First-principles data

Task: estimate the r²SCAN+rVV10 result for the reaction [C4H9S]* + Hf(NO3)4 → NO3* + [C4H9S]Hf(NO3)3 at a full inhibitor layer of butanethiol (bound by BuSH → C4H9S* + ½ H2; 5.7 per nm²), less one molecule per cell, on clean Ru(0001) (1.57 nm² supercell) (remark: not checked against measurements).
Answer: E(separated products) − E(separated reactants) 1.93 eV